| crystal | symmetry | case | method | result |
|---|---|---|---|---|
| CrRh3 | Pm-3m | As substituting for Rh, 1 in 24 | SevenNet-l3i5 (machine-learned potential) | substitutional energy -0.12 eV |
| La4RhPd | P4/mcc | neutral Pd vacancy, 24-atom cell | DFT-PBEsol | near-Fermi-level density of states (DOS, window half-width ≈ 0.4 eV) 1.293 states/eV per atom |
| Ti4SnTe8 | F-43m | - | DFT (LDA) | net magnetization 0.15 Bohr magnetons per atom |
| NiRu2Sc3 | P4/mmm, #123 | - | DFT-PBEsol | mean atomic volume 15.7 Å3/atom |
| ZrCu4S4 | I-42m, #121 | - | DFT-PBEsol | lowest Γ-point phonon frequency excluding acoustic modes (imaginary reported as negative) 66.34 cm-1 |
| In5GeSeS3 | Cm | - | DFT-r2SCAN | mean atomic volume 23.0 Å3/atom |
| Ga2TiZr2 (100) | P4/mbm, #127 | 3.5 Å thick | r2SCAN+SOC | near-Fermi-level density of states (DOS, window half-width ≈ 0.2 eV) 0.775 states/eV per atom; largest local spin magnetic moment μ_spin 1.453 μB; highest atom-resolved orbital moment mL in absolute value 0.033 μB |
| NbSn2Te2S2Se2 | Cm | - | HSE06+D3(BJ) | near-Fermi-level density of states (DOS, window half-width ≈ 0.4 eV) 0.202 states/eV per atom |